DFT results

We ran vdW-DF2 on Cs2SnCl4Br2 [C2/m] and found that its Hill shear modulus is 6.12 GPa, its modulus of elasticity (Hill average) is 16.23 GPa, its ν (Hill average) is 0.325, its longitudinal wave speed cL in a polycrystal is 2.538 km/s and its shear sound speed (polycrystalline) is 1.292 km/s.

When ScMnNiPt [F-43m] (on the lattice of ScMnRhPt) is calculated with DFT (PBEsol), the electronic density of states near the Fermi level (within about 0.2 eV) is 0.669 states/eV per atom, the average Fermi velocity is 4.771 10⁵ m/s, the spin polarisation near the Fermi level is -18.47 % and the largest local spin magnetic moment μ_spin is 3.881 μ_B.

When ordered Ge₀.₅Si₅.₅C [R3m] (-1.6% strain applied along the [0001] axis) is calculated with r2SCAN+rVV10, the volume is 17.2 Å³/atom.

We ran DFT (r2SCAN) on AgTi [P3̄m1] (m/n superlattice, m = 4, n = 4) and found that its phonon-limited basal-plane resistivity at 300 K is 30.02 micro-ohm cm, its c-axis ρe-ph at 300 K is 359.1 micro-ohm cm, its electron-phonon mass enhancement parameter λ is 0.571 and its electronic mean free path at T = 300 K is 5.608 nm.

We ran r2SCAN+D3(BJ) on MoW₂S₆ [Cm] ((001) plane strained biaxially by -1.2%) and found that its cell length a is 12.34 Å, its b lattice parameter is 3.132 Å, its length of lattice vector c is 9.558 Å, its calculated density is 6.893 g cm⁻³, its average nearest-neighbour interatomic distance is 2.395 Å and its distance from sulfur to the closest atom in its first coordination shell is 2.394 Å.

When CuSr [R3̄m] (-2% strain applied along the [0001] axis) is calculated with r2SCAN+SOC, the electronic density of states near the Fermi level (within about 0.2 eV) is 0.538 states/eV per atom, the average Fermi velocity is 5.132 10⁵ m/s, the elastic strain energy is 1.429 meV/atom and the axial stress under uniaxial loading (tensile positive) is -0.704 GPa.

When ZnCoSi [P2₁/m] (constrained to the CoAlSi lattice) is calculated with DFT (r2SCAN), the ρ(300 K) is 18.7 micro-ohm cm.

When Au₂V [Immm] is calculated with PET-OMat-S (machine-learned potential) (remark: not the ground state; doubtful: it relaxed to a cell whose proportions differ from the given one's by over 8%), the bulk elastic modulus is 127 GPa.